a hydrogen-like model (on r2SCAN's band mass) run on AgNaF2 (R-3m, rhombohedral), Cd incorporated on the Ag sublattice (remark: a hydrogen-like estimate) finished: E_C − E_D of the dopant = 0.12 eV, depth ΔE of the deepest defect level from the closer of E_c and E_v = 0.12 eV
r2SCAN+rVV10, against HSE06's band edges run on As2O3 (Pccn, orthorhombic), F incorporated on the O sublattice finished: E_C − E_D of the dopant = 1.45 eV, depth ΔE of the deepest defect level from the closer of E_c and E_v = 1.45 eV
a hydrogen-like model (on r2SCAN's band mass) run on Ge6Si65Sb4 (R3, rhombohedral), P incorporated on the Si sublattice (remark: a hydrogen-like estimate) finished: E_C − E_D of the dopant = 0.03 eV, depth ΔE of the deepest defect level from the closer of E_c and E_v = 0.03 eV
a hydrogen-like model (on r2SCAN+rVV10's band mass) run on SnZnP2 (P31m, trigonal), S incorporated on the P sublattice (remark: a hydrogen-like estimate) finished: E_C − E_D of the dopant = 0.01 eV, depth ΔE of the deepest defect level from the closer of E_c and E_v = 0.01 eV
r2SCAN+rVV10, against HSE06's band edges run on TaTiAg3S6 (P3, trigonal), Cl incorporated on the S sublattice finished: E_C − E_D of the dopant = 0.24 eV, depth ΔE of the deepest defect level from the closer of E_c and E_v = 0.24 eV